formula; symmetry; functional; result
rhombohedral RbNa₂UBr₆; R3; r2SCAN+U; "mean Bader charge (Rb) 0.86 e; mean Bader charge (Na) 0.88 e; mean Bader charge (U) 2.03 e; mean Bader charge (Br) -0.78 e"
hexagonal CaYRh₄Sn₂; P6̄m2; r2SCAN; "mean Bader charge (Ca) 1.39 e; mean Bader charge (Y) 1.74 e; mean Bader charge (Rh) -0.94 e; mean Bader charge (Sn) 0.31 e"
rhombohedral La₅Co₁₉; R3̄m; r2SCAN; "mean Bader charge (La) 1.29 e; mean Bader charge (Co) -0.34 e"
monoclinic Fr₃LiIrO₄; C2/c; r2SCAN; "mean Bader charge (Fr) 0.84 e; mean Bader charge (Li) 0.89 e; mean Bader charge (Ir) 1.36 e; mean Bader charge (O) -1.19 e"
orthorhombic IrPt₂Zn₄; Cmmm; r2SCAN; "mean Bader charge (Ir) -0.77 e; mean Bader charge (Pt) -0.79 e; mean Bader charge (Zn) 0.58 e"
monoclinic BaRhGe; P2₁/c; r2SCAN; "mean Bader charge (Ba) 1.26 e; mean Bader charge (Rh) -0.93 e; mean Bader charge (Ge) -0.33 e"
triclinic TlNpH₂Br₈; P1̄; r2SCAN+rVV10; "mean Bader charge (Tl) 0.72 e; mean Bader charge (Np) 2.13 e; mean Bader charge (H) 0.20 e; mean Bader charge (Br) -0.41 e"
triclinic CsAuI₄O₁₂; P1̄; r2SCAN; "mean Bader charge (Cs) 0.92 e; mean Bader charge (Au) 1.27 e; mean Bader charge (I) 2.69 e; mean Bader charge (O) -1.08 e"
orthorhombic La₂Pd₂Ge₃; Cmcm; r2SCAN; "mean Bader charge (La) 1.48 e; mean Bader charge (Pd) -0.56 e; mean Bader charge (Ge) -0.61 e"
tetragonal Na₂GaAlTe₄; I4̄; r2SCAN+rVV10; "mean Bader charge (Na) 0.85 e; mean Bader charge (Ga) 0.75 e; mean Bader charge (Al) 2.02 e; mean Bader charge (Te) -1.12 e"
Cs6Au2BrCl3; C2/m; r2SCAN+rVV10; "mean Bader charge (Cs) 0.83 e; mean Bader charge (Au) -0.78 e; mean Bader charge (Br) -0.83 e; mean Bader charge (Cl) -0.85 e"
rhombohedral MnCo₄Ga₃; R3̄m; r2SCAN; "mean Bader charge (Mn) 0.58 e; mean Bader charge (Co) -0.33 e; mean Bader charge (Ga) 0.24 e"